Calculations on the (110) surface of TiMnRuAl [F-43m] (6.3 Å film) with WC yield a work function Φ of 4.37 eV.
With r2SCAN, we obtain for W2Fe3Si (10-10) [P63/mmc] (12.2 Å thin film) (remark: doubtful) a work function Φ of 4.67 eV.